| crystal | symmetry | case | theory | remark | result |
|---|---|---|---|---|---|
| hydroxylated wurtzite ZnO(10-10), with 3.0 terminal OH, 3.0 bridging OH and 3.0 H2O per nm² | - | reaction O-H* + WF6 → O-WF5* + HF (first ligand exchange), 1.34 nm² cell | r²SCAN+rVV10 | other bonds change too | d(H–F) at the TS (bond formed) 0.99 Å; d(W–O) at the TS (bond formed) 1.80 Å; d(O–H) at the TS (bond cleaved) 1.47 Å; d(W–F) at the TS (bond cleaved) 2.68 Å; lower bound on the TS imaginary frequency 95 cm⁻¹ |
| fourth intermediate in the aqueous cleavage of the Si-N bond of Si(NH2)2F-N(SiH3)2 (a cluster model of silicon nitride) by H2PO4⁻ | - | 3 further explicit waters, etchant at 1 mol/L, associative path; at this point: adduct | ωB97M-V/SMD//B3LYP-D4 | - | WBI(Si–N_leaving) 0.44; IAO partial charge of the central Si 1.79 e; leaving N atom charge (IAO) -1.09 e |
| silicon vacancy near the interface of pseudomorphic silicon on Si₀.₇₅Ge₀.₂₅(001) | - | 2.0 Å into the Si from interface 1, at a site bonded to 4 Si, Fermi level at the VBM of Si0.75Ge0.25, against Si | HISS | one site in one model; a nearby site is lower; a lower state of another sort isn't counted; not checked against measurements | defect formation energy in charge state +2 4.64 eV; defect formation energy in charge state +1 4.53 eV; defect formation energy in charge state 0 4.76 eV; defect formation energy in charge state -1 5.41 eV |
| amorphous ternary oxide containing gallium and zinc in a mole ratio of 2 to 1 | - | Ga atom (bonded to 4 O; 3.91 Å from the defect) at interstitial H (charge -1; as a hydroxyl; nearest metals Ga at 2.4 Å, Zn at 2.4 Å, Zn at 2.5 Å, Ga at 3.0 Å and Ga at 3.4 Å) | HSE06 on r²SCAN geometries | such values missed their lab check; a learned potential made the glass; metals trap two of the electrons; includes a lasting rearrangement of the glass | ⁷¹Ga QCC (C_Q) -14.0 MHz |
| gas-phase dissociation SnF(hmds)⁺ → Sn(hmds)⁺ + F | - | hmds: bis(trimethylsilyl)amido | ωB97M-V//ωB97X-D3(BJ) | not checked against measurements | energy of dissociation at 0 K 2.93 eV |
| amorphous In-Ga-Zn-O (In:Ga:Zn = 3:1:1) | - | O atom (bonded to 2 In, 1 Ga and 1 Zn; 3.06 Å from the defect) at an O vacancy holding one H (charge -1; as H on metal; the missing O was bonded to 2 In and 2 Zn; nearest metals Zn at 1.7 Å, In at 2.2 Å, Zn at 2.3 Å, In at 2.6 Å and Zn at 3.7 Å) | HSE06 on r²SCAN geometries | such values missed their lab check; a learned potential made the glass; it may ionize in a larger cell; metals trap two of the electrons, and in HSE06 such forms are almost never as stable as charge +1 | ¹⁷O quadrupolar coupling constant C_Q -1.06 MHz |
| bromellite (beryllium oxide) | - | Hfᵢ defect, most stable configuration on the diffusion path | GGA-PBEsol | a rival form or path lies close; not checked against measurements | minimum eigenvalue of the elastic dipole tensor P(q = +4), electron chemical potential at the VBM (positive for a defect that expands the host) 29.0 eV; intermediate principal value of the elastic dipole tensor (positive = expansive) for charge state +4, Fermi level at the VBM 31.2 eV; maximum principal elastic dipole, charge +4, EF − E_VBM = 0 (positive for expansion) 48.3 eV |
| a free-standing (001) film of 6 cation layers cut from monoclinic (P21/c) Hf0.5Zr0.5O2 | - | Hf and Zr in alternate planes, 2×1 cell, bare, doped with 1 Ce for Hf per 53 Å² cell, dopants in the second cation layer at the face with the lower vacuum level before doping | one-shot HSE06 on r²SCAN+rVV10 orbitals and geometries | not checked against measurements; the k-mesh can miss a band edge | ionisation energy at the face with the higher vacuum level before doping 8.59 eV; ionisation energy at the face with the lower vacuum level before doping 8.10 eV; electron affinity at the face with the higher vacuum level before doping 3.99 eV; electron affinity at the face with the lower vacuum level before doping 3.51 eV; calculated bandgap (counting any surface states) 4.6 eV |
| (101)-oriented alpha-cristobalite SiO₂ with 4.9 Q3 Si-OH surface sites per nm² | - | band of the symmetric Mo-Cl stretch of Cl bonded to Mo (mixed with the skeletal bend at Mo bonded to two Cl and three O; torsion of OH bonded to Si; one mode per cell) at the reacting site after the step O-MoOCl3* + H2O → O-MoOCl2(OH)* + HCl (earlier: MoOCl4 binds at O-H and loses Cl as HCl), 1.6 nm² surface cell | r²SCAN+rVV10 | not checked against measurements; the product may have lower forms; less sure, as it couples to atoms that were held | infrared intensity I⊥ (per cell, field perpendicular to the surface plane) 1.9 km/mol |
| corundum (aluminum oxide) | - | C(O)-F(O), 0 charge state, S = 1/2, symmetry close to C1 | HSE06 | - | N↑ − N↓ summed over all Al atoms 0.11 electrons; N↑ − N↓ summed over all C atoms 0.73 electrons; N↑ − N↓ summed over all F atoms 0.00 electrons; N↑ − N↓ summed over all O atoms 0.16 electrons |
| amorphous In-Ga-Zn-O (In:Ga:Zn = 1:3:2) | - | O atom (bonded to 1 In and 2 Ga; 2.17 Å from the defect) at interstitial H (charge +1; as a hydroxyl; nearest metals Zn at 2.4 Å, In at 2.5 Å, Zn at 2.6 Å, Ga at 2.8 Å and Zn at 3.5 Å) | HSE06 on r²SCAN geometries | such values missed their lab check; a learned potential made the glass | ¹⁷O quadrupolar coupling constant C_Q 5.33 MHz |
| C | Fd-3m | Hf on C's site, charge +1, spin 1/2, about Cs symmetry, nucleus: C with 4 C at 1.51 to 1.55 Å, 2.26 Å from the atom with the most spin, mean of 2 alike | r²SCAN on HSE06 geometries | - | spin density integrated over the atom's Voronoi cell 0.015 electrons |
| Si(100)-(2×1) slab with one OH at the same end of every dimer in a row and one H at the opposite end | - | Sn atom (in Cl3Sn; bonded to 3 Cl, and to Si of the surface) of reacted SnCl4 (split into Cl3Sn (on Si) and Cl (on Si)), surface coverage 0.85 nm⁻² | PBEsol ΔSCF on r²SCAN+rVV10 geometries | its lab check passed, but had no case like this; the surface is metastable, as it has a lower form; its calibration, in a metal, may not carry over; other products may be lower; less sure, as electrons probably drifted into a level that the hole pulls down | Sn 3d5/2 core ionization energy (relative to the vacuum level of the surface with no adsorbate, calibrated using one experimental peak) 491.31 eV |
| Ta(110) whose terrace holds 0.8 F atoms per nm² | - | etch step *TaOF + *F → TaOF2(g) (the Ta is an adatom, and takes F from the terrace), 1.23 nm² supercell | r²SCAN+rVV10 | the open-shell product is less sure | ZPVE correction to the reaction energy to the isolated products -0.03 eV |
| the reaction Rh(C2H4)2(acac)* → Rh(C2H4)(acac)* + C2H4* on Rh(211) precovered with 7.9 NH per nm² | - | 1.78 nm² cell, acac: acetylacetonate | harmonic transition-state theory on r²SCAN+rVV10//rev-vdW-DF2 | the same calculation in rev-vdW-DF2 missed its lab check on clean surfaces' barriers; a lower path, on which other bonds change too, may exist; the slab's lower magnetic state isn't used; may be too fast, as any rise to the separated fragments isn't counted | 200 °C forward rate constant, log10(k/s⁻¹) -5.4; 300 °C forward rate constant, log10(k/s⁻¹) -1.9; 400 °C forward rate constant, log10(k/s⁻¹) 0.5; log10 of the reactive uptake coefficient at 300 °C, excluding site blocking by the layer -7.0 |
| the reaction Ni(PF3)2* → Ni(PF3)* + PF3* on Al-terminated NiAl(100) | - | - | optB88-vdW//rev-vdW-DF2 | the same calculation in rev-vdW-DF2 missed its lab check; the barrier may be far too high, as the top wasn't joined to the reactant; no saddle, as the path falls straight to the products | proposed-path barrier height above the adsorbed initial state 0.49 eV |